1. initially clean Al(100) surface with F at a coverage of 12.6 × 10¹⁴ cm⁻², recoil ejection of Al from the surface, kick along the outward normal to the Al atom, which has 6 Al-F and 2 Al-Al bonds to the surface and lies 1.16 Å below the highest atom, 1.27 nm² cell at 0 K, one trajectory after a recoil of 13.11 eV: r2SCAN molecular dynamics kinetic energy of the aluminum atom's motion normal to the surface at 62.16 fs into the trajectory 2.52 eV, kinetic energy of the aluminum atom's motion normal to the surface at 73.31 fs into the trajectory 1.91 eV, kinetic energy of the aluminum atom's motion normal to the surface at 89.49 fs into the trajectory 1.16 eV, kinetic energy of the aluminum atom's motion normal to the surface at 108.47 fs into the trajectory 0.83 eV, kinetic energy of the aluminum atom's motion normal to the surface at 131.36 fs into the trajectory 0.61 eV